Calculated properties

We ran r2SCAN+rVV10 on the band of the antisymmetric deformation of CH3 bonded to O (2 modes per cell) at the reacting site after the step O-H* + SiMe3(OMe) → O-SiMe2(OMe)* + CH4 on α-cristobalite SiO₂(101) surface with 4.9 single silanol groups per nm² (cell area 1.6 nm²) (remark: such values missed their lab check in r2SCAN+rVV10; the product may have lower forms) and found that its intensity-weighted band center in the harmonic approximation is 1490 cm⁻¹ and its harmonic wavenumber after deuteration (H → D) is 1075 cm⁻¹.